DFT results

Q: What does DFT-r2SCAN give for Li7N2Cl [R3m, No. 160]?
A: The density is 1.64 g/cm³, the energy above competing phases is 53 meV/atom and the cohesive energy is 2.92 eV/atom.